First-principles data

Formula  Case  Method  Remark  Result
otherwise hydrogen-covered (000-1) face of 4H-SiC with bilayer steps  reaction SiCl3CH3(g) → SiCl2CH3* + Cl* (dissociative adsorption; SiCl2CH3 goes to the C atom and Cl to the Si atom) at an atom of a step's edge and a top atom bonded to it (bare Si and bare C), 2.62 nm² cell  r2SCAN+rVV10  -  transition-state interatomic distance of the Si–C bond made in the reaction 3.01 Å; transition-state interatomic distance of the Cl–Si bond made in the reaction 2.53 Å; d(Si–Cl) at the TS (bond cleaved) 2.15 Å; lower bound on ν‡ (imaginary mode, absolute value) 77 1/cm
clean molybdenum (110) surface  reaction C5H13O2Si* → C3H7* + C2H6O2Si* at a full inhibitor layer of trimethoxy(propyl)silane (bound by Si(nPr)(OMe)3 → SiC5H13O2* + CH2O* + ½ H2; 2.0 per nm²), 1.54 nm² cell  r2SCAN+rVV10  -  d_TS(Si–C) of the bond cleaved in the reaction 2.31 Å; lower limit on the imaginary-mode wavenumber at the TS 261 1/cm; ΔZPE‡ -0.07 eV
Si(111) covered by 1 ML H (one per top Si atom)  etch step (*Si)3SiH + CF2(g) → (*Si)2SiH-CF2-*Si (CF2 inserting into the Si-Si back bond), 1.15 nm² cell  r2SCAN+rVV10  -  Si-C distance at the transition state (a bond that the reaction forms, shorter of two) 1.89 Å; Si-C distance at the transition state (a bond that the reaction forms, longer of two) 2.37 Å; Si···Si separation in the transition state, a bond that is broken 2.62 Å; lower bound on the imaginary-mode wavenumber of the transition state 202 1/cm
adsorbate-free Pt(111)  reaction SiMe3* → SiMe2* + Me* (further dissociation; following SiMe3(NMe2) → SiMe3* + NMe2*; the grafted Si is bonded to one Pt of the surface), 1.07 nm² cell  r2SCAN+rVV10  its electronic state is in doubt  d(Si–C) at the TS (bond cleaved) 2.04 Å; lower bound on ν‡ (imaginary mode, absolute value) 139 1/cm